First-principles data

Within LDA+SOC, the CuPd₃Fe(1 0 0) surface [Cmcm, #63] (3.9 Å film) (remark: doubtful: it includes the strain energy of another functional's geometry) is found to have a surface energy of 2.14 J/m².
The (001) surface of K2TlBr3 [Immm] (20.9 Å film) was studied in LAK (remark: doubtful: it includes the strain energy of another functional's geometry), where its surface energy equals 0.29 J/m².
Within HSEsol, the Zr₃N(101̄0) surface [R3̄c, #167] (8.1 Å film) (remark: doubtful: it includes the strain energy of another functional's geometry) is found to have a surface energy of 2.23 J/m².
Within r²SCAN, the TaZr₃N₂(0 1 0) surface [Cmcm, #63] (11.0 Å film) is found to have a surface energy of 2.29 J/m².
Within PET-OMat-S (machine-learned potential), the Sn₂Nb₂ZrHf(1 0 0) surface [I4mm, #107] (8.0 Å film) is found to have a surface energy of 1.72 J/m².
Within GGA-PBEsol, the RhFe₄Ti₅(1 1 0) surface [P4/mmm, #123] (4.2 Å film) is found to have a surface energy of 2.47 J/m².
Within r²SCAN, the Ni₅Pd₂Pt₂(1 0 0) surface [C2/m, #12] (10.4 Å film) is found to have a surface energy of 2.16 J/m².
the NiCo₂(0 0 1) surface [I4₁/amd, #141] (5.2 Å film) was studied in r²SCAN (remark: doubtful: it includes the strain energy of another functional's geometry), where its surface energy equals 2.39 J/m².
Within PET-MAD-S 1.6 (machine-learned potential), the (10-10) surface of Hf6PtSe2 [P-62m] (12.8 Å film) is found to have a surface energy of 1.20 J/m².
Within GGA-PBEsol, the (11-20) surface of CrIr [P-6m2] (4.0 Å film) is found to have a surface energy of 3.32 J/m².
Within LDA, the Ga₂In₃P₂As₃(0 1 0) surface [Cm, #8] (6.2 Å film) (remark: doubtful: it includes the strain energy of another functional's geometry) is found to have a surface energy of 0.81 J/m².
The (100) surface of Sc3Se2S [Immm] (3.7 Å film) was studied in r²SCAN, where its surface energy equals 0.90 J/m².
Within HSE, the (001) surface of Sr2Ag [C2/m] (7.5 Å film) (remark: doubtful: it includes the strain energy of another functional's geometry) is found to have a surface energy of 0.44 J/m².
Within LDA, the Au₄Si(1 0 0) surface [C222₁, #20] (11.7 Å film) (remark: doubtful: it includes the strain energy of another functional's geometry) is found to have a surface energy of 1.58 J/m².
Within PET-OMat-S (machine-learned potential), the In₃Pd₂Ca₂(1 1 0) surface [C2/m, #12] (8.0 Å film) is found to have a surface energy of 0.84 J/m².
the Pd₆Ge₂As(101̄0) surface [P6̄2m, #189] (11.9 Å film) was studied in rMS-RPBEl (remark: doubtful: it includes the strain energy of another functional's geometry), where its surface energy equals 1.31 J/m².